HSE06 run on CdHgZn3S3Te2 in #8 finished: calculated Eg = 1.16 eV
DD-PBE0 run on boron nitride in #42, -2% biaxial strain in the (010) plane finished: calculated Eg = 5.41 eV [experimental value: unstrained BN (phase not stated): band gap = 6.4 eV (300 K, indirect)]
HSE06+D3(BJ) run on 1T-stannic selenide in #164 finished: calculated Eg = 1.29 eV [experimental value: band gap = 1.0 eV]
HSE06+D3 run on AgAuN4Te2 in #2 finished: calculated Eg = 0.68 eV
sX-LDA run on Cd3ZnSe4 in #121 finished: calculated Eg = 1.52 eV
HSE06 run on MgCd2Te3 in P-3m1 finished: calculated Eg = 0.00 eV
r2SCAN+SOC run on HfZr4Au in #123 finished: calculated Eg = 0.00 eV
optB88-vdW run on Ti2GaN in P63/mmc finished: calculated Eg = 0.00 eV